DFT results

MgFeIr$_{2}$ intermetallic (space group Fm-3m), (110) facet, d$_{slab}$ = 8.5 Å | r2SCAN | N(E) within ~0.2 eV of E$_{F}$ 0.661 states/eV per atom | degree of spin polarisation around E$_{F}$ -8.86 % | maximum local spin moment 3.418 μB
Ag$_{9}$BS$_{6}$ (space group P1), neutral vacant S site (site 6 of 6), calculated in a cell of 32 atoms | HSE06 | computed widest band gap in the vicinity of the Fermi level 1.511 eV | computed highest occupied to lowest unoccupied eigenvalue gap 1.511 eV